DFT results

PBE run on AlInGaP2As (#25), (1,1) superlattice finished: formation energy from the elements = -0.39 eV per atom
MACE-MPA-0 (machine-learned potential) run on AlInGaP3 (#6), (1,1) superlattice finished: formation energy from the elements = -0.41 eV per atom
PET-OMat-S+D3(BJ) (machine-learned potential) run on dibismuth tritelluride (Bi2Te3), free-standing 2D crystal finished: formation energy from the elements = -0.14 eV per atom
PET-MAD-S 1.6+D3(BJ) (machine-learned potential) run on gallium monosulfide (GaS), free-standing 2D crystal finished: formation energy from the elements = -0.79 eV per atom
LDA run on GeScSbSe4, free-standing 2D crystal (remark: doubtful: it includes the strain energy of another functional's geometry) finished: formation energy from the elements = -0.45 eV per atom
PBEsol run on FeCoPt4Ni2 (#47), (1,1) superlattice finished: formation energy from the elements = -0.14 eV per atom
PBEsol run on Sn4SSe2Te (#47) finished: formation energy from the elements = -0.39 eV per atom
SevenNet-0+D3(BJ) (machine-learned potential) run on MgCdHg2Te4 (#7), (2,2) superlattice finished: formation energy from the elements = -0.34 eV per atom